DFT results

| Compound | Space group | Method | Result |
|---|---|---|---|
| MnIn₂AlS₆ | C2/c, monoclinic | r2SCAN | average volume per atom 21.2 A^3/atom |
| BiGaV₂S₆ | P2₁/m, monoclinic | r2SCAN+rVV10 | me* (DOS) 7.4 m_e; effective DOS Nc (T = 300 K) 5.1e+20 cm^-3; gap to the next-higher conduction band in the same spin channel 0.00 eV; mh* 1.9 m_e; hole density-of-states effective mass 1.9 m_e; valence-band effective DOS at 300 K 6.6e+19 cm^-3 |
| Ca₂Pd₆B | P4/mmm, tetragonal | r2SCAN | ε2 at 3 eV excluding the intraband (Drude) term 9.7; ε2 at 5 eV excluding the intraband (Drude) term 5.2 |
| FeNiP | P4/nmm, tetragonal | r2SCAN | DOS at the Fermi level 0.40 per eV per atom |